Calculated properties

| Compound | System | Theory | Remark | Result |
|---|---|---|---|---|
| amorphous In-Ga oxide (In:Ga = 1:5) | Ga atom (bonded to 4 O; 2.88 Å from the defect) at interstitial H (charge -1; as H on metal; nearest metals Ga at 1.5 Å, Ga at 2.7 Å, Ga at 2.9 Å, In at 3.2 Å and Ga at 3.3 Å) | HSE06 on r2SCAN geometries | such values missed their lab check; a learned potential made the glass; usually not the lowest form at this charge; includes a lasting rearrangement of the glass | NQCC C_Q for Ga-71 -17.2 MHz |
| amorphous mixed oxide of indium, gallium and zinc in the atomic proportions 1:4:1 | Ga atom (bonded to 5 O at 1.84 to 2.05 Å), non-defective cell, melt-quench realization 6 | HSE06 on r2SCAN geometries | such values missed their lab check; a learned potential made the glass | NQCC C_Q for Ga-71 -11.6 MHz |
| am-Ga2O3 | Ga atom (bonded to 6 O at 1.92 to 2.18 Å), non-defective cell, melt-quench realization 8 | HSE06 on r2SCAN geometries | such values missed their lab check; a learned potential made the glass | NQCC C_Q for Ga-71 22.6 MHz |
| amorphous Ga-Zn-O with Ga:Zn = 5:1 | Ga atom (bonded to 5 O; 3.99 Å from the defect) at an O vacancy (charge 0; the missing O was bonded to 3 Ga; nearest metals Ga at 1.6 Å, Ga at 1.7 Å, Ga at 2.1 Å, Zn at 2.8 Å and Ga at 3.0 Å) | LAK on r2SCAN geometries | such values missed their lab check; a learned potential made the glass | NQCC C_Q for Ga-71 -16.6 MHz |
| amorphous Ga-Zn-O with Ga:Zn = 1:2 | Ga atom (bonded to 4 O; 2.99 Å from the defect) at an O vacancy holding one H (charge +1; as H on metal; the missing O was bonded to 1 Ga and 2 Zn; nearest metals Ga at 1.7 Å, Zn at 2.0 Å, Zn at 2.1 Å, Ga at 3.0 Å and Zn at 3.4 Å) | r²SCAN | such values missed their lab check; a learned potential made the glass | NQCC C_Q for Ga-71 7.9 MHz; asymmetry parameter η of the electric field gradient tensor 0.81 |
| amorphous mixed oxide of indium, gallium and zinc in the atomic proportions 3:2:1 | Ga atom (bonded to 4 O at 1.82 to 1.91 Å), non-defective cell, melt-quench realization 5 | HSE06 on r2SCAN geometries | such values missed their lab check; a learned potential made the glass | NQCC C_Q for Ga-71 -18.2 MHz |
| amorphous In-Ga-O with In:Ga = 1:1 | Ga atom (bonded to 5 O at 1.84 to 2.05 Å), non-defective cell, melt-quench realization 6 | HSE06 on r2SCAN geometries | such values missed their lab check; a learned potential made the glass | NQCC C_Q for Ga-71 11.3 MHz |
| amorphous In-Ga-O with In:Ga = 2:1 | Ga atom (bonded to 5 O; 3.55 Å from the defect) at an O vacancy holding two H (charge 0; as two H on metals; the missing O was bonded to 2 In and 1 Ga; nearest metals Ga at 1.9 Å, In at 2.0 Å, In at 2.1 Å, In at 3.4 Å and In at 3.8 Å) | HSE06 on r2SCAN geometries | such values missed their lab check; a learned potential made the glass; the structure isn't a minimum in HSE06; includes a lasting rearrangement of the glass | NQCC C_Q for Ga-71 -9.3 MHz |
| amorphous In-Ga-Zn oxide (In:Ga:Zn = 2:3:1) | Ga atom (with a share of the trapped electrons; neighbours O at 1.85, 1.95 and 2.01 Å; nearest metal In at 2.55 Å; 2.34 Å from the defect) at an O vacancy holding one H (charge -1; as H on metal; the missing O was bonded to 2 In, 1 Ga and 1 Zn; nearest metals In at 1.7 Å, Zn at 2.2 Å, Ga at 2.3 Å, In at 3.1 Å and Ga at 3.4 Å) | LAK on r2SCAN geometries | such values missed their lab check; a learned potential made the glass; it may ionize in a larger cell; metals trap two of the electrons, and in HSE06 such forms are almost never as stable as charge +1 | NQCC C_Q for Ga-71 -27.7 MHz; asymmetry parameter η of the electric field gradient tensor 0.43 |
| amorphous In-Ga-O with In:Ga = 1:2 | Ga atom (bonded to 5 O at 1.82 to 2.00 Å), non-defective cell, melt-quench realization 5 | r²SCAN | such values missed their lab check; a learned potential made the glass | NQCC C_Q for Ga-71 -7.9 MHz; asymmetry parameter η of the electric field gradient tensor 0.53 |
| amorphous mixed oxide of indium, gallium and zinc in the atomic proportions 1:2:1 | Ga atom (bonded to 4 O at 1.81 to 1.88 Å) (the 3rd highest in coupling of 3 such), non-defective cell, melt-quench realization 6 | r²SCAN | such values missed their lab check; a learned potential made the glass; the sign means little, as η is near 1 | NQCC C_Q for Ga-71 -16.8 MHz; asymmetry parameter η of the electric field gradient tensor 0.98 |
| amorphous Ga-Zn-O with Ga:Zn = 2:1 | Ga atom (with a share of the trapped electrons; neighbours O at 1.89, 1.91 and 1.97 Å; nearest metal Ga at 2.53 Å; 3.12 Å from the defect) at an O vacancy holding one H (charge -1; as H on metal; the missing O was bonded to 2 Ga and 1 Zn; nearest metals Ga at 1.8 Å, Ga at 1.9 Å, Ga at 3.1 Å, Ga at 3.1 Å and Zn at 3.3 Å) | LAK on r2SCAN geometries | such values missed their lab check; a learned potential made the glass; metals trap two of the electrons | NQCC C_Q for Ga-71 -21.2 MHz; asymmetry parameter η of the electric field gradient tensor 0.30 |